First-principles data

r2SCAN gives an O atom (bonded to 2 In and 1 Ga; 1.65 Å from the defect) at interstitial H (charge +1; as a hydroxyl; nearest metals Ga at 2.3 Å, Ga at 2.4 Å, In at 2.5 Å, Ga at 3.0 Å and In at 3.0 Å) in amorphous In-Ga-O with In:Ga = 1:2 (remark: not checked against measurements; a learned potential made the glass; without the cell's charged background, about 0.2 eV higher per unit of positive charge; with the core hole its sign may differ) an O 1s binding energy shift in the initial-state approximation, relative to the O mean in the pristine film of -0.34 eV and an initial-state contribution to the O 1s binding energy shift, referenced to the same atom with no defect present of 0.33 eV.
r2SCAN gives an O atom (bonded to 1 In and 3 Zn; 2.48 Å from the defect) at an O vacancy holding one H (charge -1; as H on metal; the missing O was bonded to 2 In and 2 Zn; nearest metals In at 1.7 Å, Zn at 1.9 Å, In at 2.1 Å, Zn at 2.4 Å and Ga at 3.4 Å) in amorphous InGaZnO4 generated with a cooling rate of 3 K/ps (remark: not checked against measurements; a learned potential made the glass; it may ionize in a larger cell; metals trap two of the electrons, and in HSE06 such forms are almost never as stable as charge +1; without the cell's charged background, about 0.2 eV higher per unit of positive charge; with the core hole its sign may differ) an O 1s binding energy shift in the initial-state approximation, relative to the O mean in the pristine film of -0.03 eV and an initial-state contribution to the O 1s binding energy shift, referenced to the same atom with no defect present of 0.30 eV.
r2SCAN predicts that an O atom (bonded to 3 In and 1 Zn; to 2 In and 1 Zn without the defect; 2.63 Å from the defect) at interstitial H (charge -1; as H on metal; nearest metals Zn at 1.7 Å, Zn at 1.8 Å, Ga at 3.1 Å, Zn at 3.1 Å and Ga at 3.2 Å) in amorphous In-Ga-Zn oxide (In:Ga:Zn = 3:2:1) (remark: not checked against measurements; a learned potential made the glass; usually not the lowest form at this charge; without the cell's charged background, about 0.2 eV higher per unit of positive charge; with the core hole its sign may differ) has an O 1s binding energy shift in the initial-state approximation, relative to the O mean in the pristine film of -0.34 eV and an initial-state contribution to the O 1s binding energy shift, referenced to the same atom with no defect present of -0.26 eV.
r2SCAN gives an O atom (bonded to 2 In and 2 Ga; to 3 In and 1 Ga without the defect; 2.03 Å from the defect) at an O vacancy (charge +2; the missing O was bonded to 2 In and 1 Ga; nearest metals Ga at 2.0 Å, In at 2.2 Å, In at 2.6 Å, In at 3.0 Å and Ga at 3.4 Å) in amorphous In-Ga-O with In:Ga = 2:1 (remark: not checked against measurements; a learned potential made the glass; without the cell's charged background, about 0.2 eV higher per unit of positive charge; with the core hole its sign may differ) an O 1s binding energy shift in the initial-state approximation, relative to the O mean in the pristine film of 0.14 eV and an initial-state contribution to the O 1s binding energy shift, referenced to the same atom with no defect present of 0.11 eV.
r2SCAN predicts that an O atom (bonded to 2 In and 1 Ga; 3.10 Å from the defect) at an O vacancy holding two H (charge 0; as two H on metals; the missing O was bonded to 3 Ga; nearest metals Ga at 1.6 Å, Ga at 2.1 Å, Ga at 2.4 Å, In at 3.3 Å and Ga at 3.4 Å) in amorphous In-Ga-O with In:Ga = 1:1 (remark: not checked against measurements; a learned potential made the glass; includes a lasting rearrangement of the glass; with the core hole its sign may differ) has an O 1s binding energy shift in the initial-state approximation, relative to the O mean in the pristine film of -0.08 eV and an initial-state contribution to the O 1s binding energy shift, referenced to the same atom with no defect present of -0.03 eV.